{"formula": "In2ZnHfN4", "sg": "Pm, #6", "xc": "MACE-MPA-0 (machine-learned potential)", "bulk modulus [GPa]": 122}
{"formula": "Nb4CN3", "sg": "Cmm2, #35", "xc": "PET-OMat-S (machine-learned potential)", "bulk modulus [GPa]": 298}
{"formula": "Eu2HfZrP4", "sg": "P2/m, #10", "xc": "GGA-PBEsol", "remark": "not the ground state", "bulk modulus [GPa]": 96}
{"formula": "Ti2CoH2", "sg": "I4/mmm", "xc": "GGA-PBEsol", "bulk modulus [GPa]": 168}
{"formula": "H5NCl2", "sg": "Imm2, #44", "xc": "DFT-LDA", "bulk modulus [GPa]": 22}
{"formula": "CaYAgTe3", "sg": "Cmcm", "xc": "PET-OMAD-S+D3(BJ) (machine-learned potential)", "bulk modulus [GPa]": 47}
{"formula": "Mo6PtRh", "sg": "Pm-3", "xc": "PET-OMAD-S (machine-learned potential)", "bulk modulus [GPa]": 265}
{"formula": "BaCaCu2AsP", "sg": "C2/m, #12", "xc": "MACE-MPA-0 (machine-learned potential)", "bulk modulus [GPa]": 57}
{"formula": "AlTaO4", "sg": "P2/c, #13", "xc": "r²SCAN", "bulk modulus [GPa]": 233}
{"formula": "TaTi2W3", "sg": "P4/mmm", "xc": "HSE", "bulk modulus [GPa]": 222}
{"formula": "ScLaSi2", "sg": "Amm2, #38", "xc": "HSE", "bulk modulus [GPa]": 83}
{"formula": "TaTiWMo", "sg": "P4mm, #99", "xc": "GGA-PBEsol", "bulk modulus [GPa]": 220}
{"formula": "BaSrBi2O2S3", "sg": "Cm, #8", "xc": "GGA-PBEsol", "bulk modulus [GPa]": 48}
{"formula": "WRh", "sg": "P4/nmm, #129", "xc": "HSE", "bulk modulus [GPa]": 307}
{"formula": "BaCaMg", "sg": "P4/nmm, #129", "xc": "HSE", "bulk modulus [GPa]": 15}
{"formula": "Sc2HfO", "sg": "Cmmm", "xc": "GGA-PBEsol", "bulk modulus [GPa]": 106}